Calculated properties

amorphous Al2O3 with 7.2×10¹⁴ OH/cm², reaction O-H* + MoO2(acac)2 → O-MoO2(acac)* + Hacac (MoO2(acac)2 = bis(acetylacetonato)dioxomolybdenum) at a full inhibitor layer of acetic acid (bound by AcOH + OH* → C2H3O2* + H2O; 5.4 per nm²), simulation cell cross-section 1.11 nm² / HSE06-D3(BJ)//r²SCAN+rVV10 (remark: not checked against measurements; crowded by its periodic images; one patch of a glass that a learned potential made; the inhibitors move aside, over an unknown barrier; the reference layer relaxed to a lower form; the slab has a lower form) / activation barrier (from the adsorbed state): 2.77 eV
a-Si3N4 (F: 4.3 nm⁻², NH: 4.3 nm⁻²), reaction N-H* + Ru(EtCp)2 → N-Ru(EtCp)* + EtCpH (Ru(EtCp)2 = bis(ethylcyclopentadienyl)ruthenium), simulation cell cross-section 1.16 nm² / rev-vdW-DF2//r²SCAN+rVV10 (remark: r2SCAN+rVV10 missed its lab check on barriers; crowded by its periodic images; its edge-sharing tetrahedra may be unusually reactive; one patch of a glass that a learned potential made; the slab has a lower form) / activation barrier (from the adsorbed state): 2.46 eV
pristine Pt(111), reaction C4H10O3P* → C4H9O3P + H* at a full inhibitor layer of butylphosphonic acid (bound by BuPO3H2 → PC4H10O3* + ½ H2; 4.8 per nm²), simulation cell cross-section 1.67 nm² / rev-vdW-DF2//r²SCAN+rVV10 (remark: r2SCAN+rVV10 missed its lab check on layers' densities and losses; the reference surface relaxed to a lower form) / activation barrier: 0.85 eV / reaction energy (to the adsorbed products): 0.57 eV
Cu2O(100) with 5.6 bridging OH per nm² (a model of copper's native oxide), carrying the product of Ru(cymene)(chd) → C16H21Ru* + H* (by C-H scission, and then H2O leaves to the gas, taking the surface's OH with it), reaction Ru(cymene)(C6H7)* + H2 → Ru(C6H7)(H2)* + cymene (with the co-reactant's H-H bond parted), simulation cell cross-section 1.43 nm² / r²SCAN+rVV10 (remark: not checked against measurements; a lower path may exist; crowded by its periodic images; from a constrained structure, not a true saddle; the precursor's own reaction is doubtful) / activation barrier (from the adsorbed state): 1.56 eV
wurtzite CoO(0001) with 5.7 bridging OH per nm² (a model of native cobalt oxide), reaction HfCp(NMe2)3 → Hf(C5H5)(NMe2)2* + NMe2* (HfCp(NMe2)3 = (cyclopentadienyl)tris(dimethylamido)hafnium), simulation cell cross-section 1.40 nm² / HSE06-D3(BJ)//r²SCAN+rVV10 (remark: r2SCAN+rVV10 missed its lab check on barriers; a lower path may exist; includes a rearrangement of the surface) / activation barrier (from the adsorbed state): 0.53 eV
bare cubic TaN(100), distorted, reaction Hf(OiPr)4 → C12H27HfO4* + H* (by C-H scission, on the surface's metal atoms; Hf(OiPr)4 = tetraisopropoxohafnium), 1.54 nm² cell / r²SCAN+rVV10 (remark: this method missed its lab check on barriers; a structure isn't fully relaxed; the ideal slab's distortion is peculiar to this cell) / activation barrier (from the adsorbed state): 1.31 eV / transition-state energy (relative to the separated reactants): -3.60 eV
methylated amorphous SiO2 (a model of SiOCH), with 2.8 Si-CH3 and 1.4 OH per nm², carrying the product of O-H* + Mo(PhEt)2 → O-Mo(PhEt)(PhEt·H)*, reaction Mo(PhEt)(PhEt·H)* + H2 → Mo(PhEt·H)(H2)* + PhEt (with the co-reactant's H-H bond parted), simulation cell cross-section 1.45 nm² / optB88-vdW//r²SCAN+rVV10 (remark: not checked against measurements; a lower path may exist; an approximate top, which may be no true saddle; its electronic state is in doubt; one patch of a glass that a learned potential made; the precursor's own reaction is doubtful; the slab may have a lower form) / activation barrier (from the adsorbed state): 1.15 eV / transition-state energy (relative to the separated reactants): 1.05 eV
a-WO3 with 4.1 OH/nm² (W native oxide model), reaction C5H13O3Si* + H* → C5H14O3Si at a full inhibitor layer of trimethoxy(propyl)silane (bound by Si(nPr)(OMe)3 + H* → SiC5H13O2* + CH4O; 2.0 per nm²), simulation cell cross-section 1.46 nm² / HSE06-D3(BJ)//r²SCAN+rVV10 (remark: r2SCAN+rVV10 missed its lab check on layers' densities and losses; one patch of a glass that a learned potential made; the reference surface relaxed to a lower form) / activation barrier: 1.90 eV / reaction energy (to the adsorbed products): 0.47 eV
hydroxylated monoclinic ZrO2(-111), with 4.5 bridging OH per nm², carrying the product of O-H* + Ru(cymene)(chd) → O-Ru(cymene)(chd·H)*, reaction Ru(cymene)(chd·H)* + H2 → RuH(cymene)(chd·H)* + H* (with that H on an atom that held the fragment), simulation cell cross-section 1.33 nm² / ωB97M-V//r²SCAN+rVV10 (remark: not checked against measurements; a lower path may exist) / activation barrier (from the adsorbed state): 1.08 eV / transition-state energy (relative to the separated reactants): 0.92 eV
Si0.5Ge0.5(100)-(2×1):Cl (1 Cl per dimer atom), reaction PH2(tBu) → PH(tBu)* + H* (PH2(tBu) = (tert-butyl)phosphine), simulation cell cross-section 1.22 nm² / ωB97M-V//r²SCAN+rVV10 (remark: r2SCAN+rVV10 missed its lab check on barriers; a lower, reacted state exists; one random arrangement of the alloy) / activation barrier (from the adsorbed state): 1.33 eV
pristine Mo(110), reaction Ru(acac)2(CO)2 → C12H13O6Ru* + H* (by C-H scission; Ru(acac)2(CO)2 = bis(acetylacetonato)dicarbonylruthenium), simulation cell cross-section 1.54 nm² / rev-vdW-DF2//r²SCAN+rVV10 (remark: r2SCAN+rVV10 missed its lab check on barriers; a lower path may exist; the adsorbed molecule has a nearly broken bond) / activation barrier (from the adsorbed state): 0.47 eV
pristine TiN(100), reaction [C4H10N]* + Mo(CO)6 → [C4H10N]Mo(CO)5* + CO at a full inhibitor layer of butylamine (bound by BuNH2 → C4H10N* + ½ H2; 5.6 per nm²), simulation cell cross-section 1.78 nm² / rev-vdW-DF2//r²SCAN+rVV10 (remark: not checked against measurements; from a constrained structure, not a true saddle; its electronic state is in doubt) / activation barrier (from the adsorbed state): 4.13 eV
pristine Ru(0001), reaction C7H18NSi* → CH2* + C6H16NSi* at a full inhibitor layer of (diethylamino)trimethylsilane (bound by SiMe3(NEt2) → SiC7H18N* + ½ H2; 1.9 per nm²), simulation cell cross-section 1.57 nm² / RPBE//r²SCAN+rVV10 (remark: r2SCAN+rVV10 missed its lab check on layers' densities and losses) / activation barrier: 0.56 eV
pristine W(110), reaction C2H5S* + H2O → EtSH + OH* at a full inhibitor layer of ethanethiol (bound by EtSH → C2H5S* + ½ H2; 6.1 per nm²), simulation cell cross-section 1.48 nm² / rev-vdW-DF2//r²SCAN+rVV10 (remark: r2SCAN+rVV10 missed its lab check on layers' densities and losses) / activation barrier (from the adsorbed state): 0.52 eV / transition-state energy (relative to the separated reactants): 0.42 eV / reaction energy (from the separated reactants to the adsorbed products): 0.23 eV / reaction energy (from the separated reactants to the separated products): 1.46 eV / desorption energy of the gaseous product: 1.23 eV
amorphous HfO2 (6.7 OH nm⁻²) with co-adsorbed WCl4 and Cl from WCl5 dissociation, reaction WCl4* + H2 → WHCl3* + HCl, simulation cell cross-section 1.19 nm² / HSE06-D3(BJ)//r²SCAN+rVV10 (remark: not checked against measurements; one patch of a glass that a learned potential made) / activation barrier (from the adsorbed state): 1.27 eV / transition-state energy (relative to the separated reactants): 1.20 eV / reaction energy (from the separated reactants to the adsorbed products): 0.85 eV / reaction energy (from the separated reactants to the separated products): 1.32 eV / desorption energy of the gaseous product: 0.48 eV
hydrogen-terminated silicon (110) surface with one H atom on each topmost Si, reaction MoCl5 → MoCl4* + Cl* (opening one of the surface's Si-Si bonds), simulation cell cross-section 1.25 nm² / HSE06-D3(BJ)//r²SCAN+rVV10 (remark: r2SCAN+rVV10 missed its lab check on barriers; a higher saddle may lie on the way; a spin crossing wasn't calculated; its electronic state is in doubt; other bonds change too) / activation barrier (from the adsorbed state): 1.11 eV
pristine Rh(111), reaction C5H14NSi* → CH2* + C4H12NSi* at a full inhibitor layer of (dimethylamino)trimethylsilane (bound by SiMe3(NMe2) → SiC5H14N* + ½ H2; 2.0 per nm²), simulation cell cross-section 0.99 nm² / optB88-vdW//r²SCAN+rVV10 (remark: r2SCAN+rVV10 missed its lab check on layers' densities and losses; its electronic state is in doubt; r2SCAN+rVV10's magnetism here may be an artefact) / activation barrier: 0.30 eV
Ge(100)-(2×1), with one H on each dimer atom, reaction MoO2Cl2 → MoO2Cl* + Cl*, 1.28 nm² cell / r²SCAN+rVV10 (remark: this method missed its lab check on barriers; a lower path may exist) / activation barrier (from the adsorbed state): 1.75 eV / transition-state energy (relative to the separated reactants): 1.28 eV
amorphous MoO3 with 4.1 OH per nm² (a model of molybdenum's native oxide), carrying the product of O-H* + Ru(EtCp)(dmpd) → O-Ru(EtCp)* + Hdmpd, reaction Ru(EtCp)* + H2 → RuH* + EtCpH, simulation cell cross-section 1.46 nm² / r²SCAN+rVV10 (remark: not checked against measurements; from a constrained structure, not a true saddle; one patch of a glass that a learned potential made; the precursor's own reaction is doubtful) / activation barrier (from the adsorbed state): 1.03 eV / transition-state energy (relative to the separated reactants): 0.95 eV
disordered RuO2/Ru(0001) with 3.8 OH nm⁻², a stand-in for ruthenium's native oxide, reaction CoCp2 → C10H9Co* + H* (by C-H scission, and then H2O leaves to the gas, taking the surface's OH with it; CoCp2 = bis(cyclopentadienyl)cobalt), simulation cell cross-section 1.57 nm² / optB88-vdW//r²SCAN+rVV10 (remark: r2SCAN+rVV10 missed its lab check on barriers; crowded by its periodic images; its electronic state is in doubt; one patch of a glass that a learned potential made; the adsorbed molecule is an ion) / activation barrier (from the adsorbed state): 1.47 eV
bare Cu(111), reaction TiI4 → TiI3* + I*, 0.88 nm² cell / RPBE//r²SCAN+rVV10 (remark: r2SCAN+rVV10 missed its lab check on barriers) / activation barrier (from the adsorbed state): 0.13 eV / transition-state energy (relative to the separated reactants): 0.02 eV
rutile SnO2(110) with 4.7 nm⁻² terminal OH and 4.7 nm⁻² bridging OH, reaction O-H* + RuCp2 → O-Ru(C5H5)* + CpH (RuCp2 = bis(cyclopentadienyl)ruthenium), simulation cell cross-section 1.29 nm² / HSE06-D3(BJ)//r²SCAN+rVV10 (remark: r2SCAN+rVV10 missed its lab check on barriers; an electron probably moves on adsorption; other bonds change too; sensitive to the slab's thickness) / activation barrier (from the adsorbed state): 1.87 eV
pristine Co(0001), reaction Si(nPr)(OMe)3 → C6H15O3Si* + H* (by C-H scission; Si(nPr)(OMe)3 = trimethoxy(propyl)silane), simulation cell cross-section 1.47 nm² / RPBE//r²SCAN+rVV10 (remark: r2SCAN+rVV10 missed its lab check on barriers) / activation barrier (from the adsorbed state): 1.16 eV / transition-state energy (relative to the separated reactants): 1.82 eV
clean CoSi2(111) surface with Si-Co-Si trilayer termination, reaction MoCl5 → MoCl4* + Cl*, simulation cell cross-section 1.10 nm² / r²SCAN+rVV10 (remark: this method missed its lab check on barriers; a lower, reacted state exists) / activation barrier (from the adsorbed state): 0.12 eV
pristine TiC(100), reaction Hf(NMe2)4 → Hf(NMe2)3* + NMe2* (Hf(NMe2)4 = tetrakis(dimethylamido)hafnium), simulation cell cross-section 1.21 nm² / optB88-vdW//r²SCAN+rVV10 (remark: r2SCAN+rVV10 missed its lab check on barriers; crowded by its periodic images) / activation barrier (from the adsorbed state): 1.08 eV / transition-state energy (relative to the separated reactants): -1.47 eV
AlN(0001), with NH2 on three in four of the top Al atoms and NH3 on the rest, carrying the product of N-H* + Ru(acac)3 → N-Ru(acac)2* + Hacac, reaction Ru(acac)2* + H2 → RuH(acac)* + Hacac, simulation cell cross-section 1.00 nm² / HSE06-D3(BJ)//r²SCAN+rVV10 (remark: not checked against measurements; a lower path may exist; the polar slab has an unscreened field; the precursor's own reaction is doubtful) / activation barrier (from the adsorbed state): 1.00 eV / transition-state energy (relative to the separated reactants): 0.89 eV